Q: What does r2SCAN+rVV10 shifted to the HSE06 gap give for NaBi2USe6 (R3)?
A: The calculated absorption edge offset above Eg is 0.21 eV, the E_onset (direct absorption, α = 10/μm) is 2.09 eV, the direct contribution to the absorption coefficient at 589 nm is 11 per μm and the maximum theoretical PV efficiency for a 0.5-micrometer-thick absorber (direct absorption only) is 22.8 %.

Task: estimate the DFT-r2SCAN result for cubic RhFeHf₂ (Fm3̄m, No. 225).
Answer: modulus of the Fe atomic spin moment with SO coupling 1.68 μB

Q: What does DFT-r2SCAN give for tetragonal GaIn₄Zn (I422, No. 97)?
A: The nearest-neighbour bond length d(Zn–Ga) is 2.78 Å and the nearest-neighbour bond length d(Zn–In) is 3.00 Å.

Task: estimate the DFT-r2SCAN result for tetragonal Pt₆PdRh (P4/mmm, No. 123).
Answer: D(EF) with spin-orbit interaction 1.43 per eV per atom